formula  space group  system  method  result
BaAl2Si2  I4/mmm  -  LDA  density of states N(E) averaged over approximately EF ± 0.4 eV 0.264 states/eV per atom
CaNbRh2  -  thin (110)-oriented layer, roughly 9 angstroms thick, using the ordered phase's crystallographic axes, outermost calcium atoms replaced by strontium  r2SCAN  density of states N(E) averaged over approximately EF ± 0.2 eV 0.714 states/eV per atom
YMnRuC2  I-4m2  neutral Mn vacancy, 25-atom cell  HSE06  density of states N(E) averaged over approximately EF ± 0.4 eV 0.327 states/eV per atom; spin polarisation in the vicinity of the Fermi level 18.01 %; net magnetic moment of the simulation cell (spin only) 5.576 Bohr magnetons; maximum local spin moment 2.066 Bohr magnetons
SrAuSbSe3  P21/m  neutral vacancy on the gold sublattice, 24 atoms per supercell, pure elements as reference  SOGGA  formation enthalpy 0.43 eV